DFT results

Compound & System & Theory & Remark & Energy of the saddle point relative to the starting site (without zero-point energy) [eV] \\
\hline
outward diffusion of O at the N-terminated ε-TaN(101̄1) surface & most weakly bound atom of a 9.5 atoms/nm² O adlayer (8 per cell), the rest remaining adsorbed, from its most stable site at a depth of 2.15–4.3 Å to its most stable subsurface site within 2.15 Å of the surface & r2SCAN+rVV10 on rescaled rev-vdW-DF2 geometries & not checked against measurements; the layer reconstructs the surface, and other reconstructions may be lower; a whole plane shifted sideways, so it may depend on the slab's size; metastable, as a structure with a displaced host atom lies lower; the saddle leads to a state with a displaced host atom; not the effective barrier, as the route passes a lower minimum that would trap the atom & 1.20 \\
out-diffusion of fluorine at the C54-TiSi₂(111) surface with Si termination & axes a < b < c, 1.5 F atoms/nm², from its most stable site 2.15 to 4.3 Å deep to that up to 2.15 Å deep & r2SCAN+rVV10 on rescaled rev-vdW-DF2 geometries & not checked against measurements; the clean surface is partly reconstructed; a host atom moved far off its site; a lower route may have been missed; not the effective barrier, as the route passes a lower minimum that would trap the atom & 0.72 \\